First-principles data

We ran DFT-HSE06 on alpha-silver gallium oxide [R-3m] (-1% uniaxial strain parallel to [11-20]) and found that its computed band gap is 2.02 eV. Experiment gives unstrained AgGaO2 (α, R-3m) a band gap of 2.4 eV.
We ran DFT-PBEsol on wurtzite aluminum antimonide (-1.5% biaxial strain parallel to (0001)) and found that its lowest optical phonon at the zone centre (negative if imaginary) is 43.09 cm⁻¹, its mean lattice thermal conductivity at 300 K is 30.52 W/(m K), its lattice thermal conductivity across the c axis at 300 K is 29.85 W/(m K), its lattice thermal conductivity along the c axis at 300 K is 31.84 W/(m K) and its mean lattice thermal conductivity at 300 K with a single isotope of each element is 31.08 W/(m K). Measurements on unstrained AlSb (F-43m) find a thermal conductivity of 0.56 W/(cm K) and a thermal conductivity of 0.6 W/(cm K) (298 K, lattice part). Measurements on unstrained AlSb (cubic, F-43m) find a thermal conductivity of 0.57 W/(cm K) (300 K).
We ran vdW-DF-C09 on Ta2HfSnS8 [P2/m] and found that its computed band gap is 0.00 eV.
We ran SevenNet-0+D3(BJ) (machine-learned potential) on Hg7Se6Te [R3m] (remark: without LO-TO splitting) and found that its top optical phonon is 171 cm⁻¹.
We ran PET-OMat-S (machine-learned potential) on RhSrSi [P4/nmm] and found that its shear modulus (Hill average) is 37.77 GPa, its Young's modulus (Hill average) is 91.88 GPa, its elastic constant C11 is 126.6 GPa, its elastic constant C12 is 37.14 GPa, its elastic constant C13 is 28.14 GPa and its elastic constant C33 is 69.07 GPa.
We ran DFT-PBEsol on In4NSbPAs [Cm] (+1.5% uniaxial strain parallel to [010]) (remark: without LO-TO splitting) and found that its top optical phonon is 490 cm⁻¹.
When MgPb5ZnTe7 [R3m] (on the lattice of MgCd5ZnTe7) is calculated with DFT-r2SCAN (remark: without LO-TO splitting), the top optical phonon is 314 cm⁻¹.
We ran DFT-PBEsol on Cd4SeSPo2 [I-4] and found that its shear modulus (Hill average) is 13.08 GPa, its Young's modulus (Hill average) is 35.76 GPa, its highest zone-centre vibration of the computed cell is 255.5 cm⁻¹, its energy of mixing from Cd2SPo and Cd2SePo in the I-42d structure is 0.516 meV/atom, its Poisson's ratio (Hill average) is 0.367 and its longitudinal speed of sound in a polycrystal is 3.103 km/s.
We ran DFT (LDA) on LiKO [Cmce] and found that its energy of formation is -1.71 eV per atom.
We ran DFT-PBEsol on BaHOI [P63mc] and found that its elastic constant C13 is 13.64 GPa, its elastic constant C33 is 58.43 GPa, its elastic constant C44 is 2.84 GPa and its Poisson's ratio (Hill average) is 0.373.
When TaBaO3 [Pm-3m] is calculated with DFT (LDA), the energy of formation is -3.53 eV per atom.
We ran MACE-MPA-0 (machine-learned potential) on Zn4CuHf [P6/mmm] (remark: without LO-TO splitting) and found that its top optical phonon is 228 cm⁻¹.
When Ba4H4AtCl3 [I4mm] is calculated with PET-MAD-S 1.6 (machine-learned potential), the transverse speed of sound in a polycrystal is 1.485 km/s and the elastic Debye temperature is 165.2 K.
When TiSc2S4 [Cmmm] (lattice fixed to that of Sc2HfS4) is calculated with r2SCAN-L, the density of states within about 0.2 eV of the Fermi level is 0.495 states/eV per atom, the spin polarisation near the Fermi level is 49.54 % and the largest spin moment on one atom is 0.846 μB.
When HfZrN [P3m1] is calculated with PET-OMat-S (machine-learned potential), the volume is 16.0 Å³ per atom.
When ZnHg2MgTe4 [P-4m2] is calculated with DFT-HSE06, the lowest optical phonon at the zone centre (negative if imaginary) is 25.26 cm⁻¹.
When ordered PbS0.8Se0.2 [I4/mmm] is calculated with r2SCAN+rVV10, the computed band gap is 0.53 eV.
When Zn5Hg2S4Se3 [R3m] is calculated with DFT-PBEsol, the elastic constant C44 is 21.10 GPa, the Poisson's ratio (Hill average) is 0.333, the longitudinal speed of sound in a polycrystal is 4.095 km/s, the transverse speed of sound in a polycrystal is 2.049 km/s and the elastic Debye temperature is 243.5 K.
We ran DFT-PBEsol on CaMgO2 [Pmmn] and found that its energy of formation is -2.85 eV per atom.
When Cd3ZnTe4 [Amm2] (+1.5% uniaxial strain along [100]) is calculated with DFT-PBEsol, the volume is 32.7 Å³ per atom.
We ran HISS on MgCd2S3 [P3m1] and found that its computed band gap is 3.00 eV.
When SrNd3N [Pm-3m] is calculated with DFT-PBEsol, the density is 6.749 g/cm³, the mean distance to the nearest neighbour is 2.753 Å, the lattice constant a is 5.085 Å and the mean distance from the Sr site to its 12 nearest neighbours is 3.595 Å.
We ran rVV10 on SnHf2S3Se3 [P3m1] (+1.5% biaxial strain parallel to (0001)) and found that its computed smallest direct gap is 0.871 eV.
We ran PET-OMat-S (machine-learned potential) on Zr4CN3 [Pmmm] and found that its bulk modulus is 233 GPa.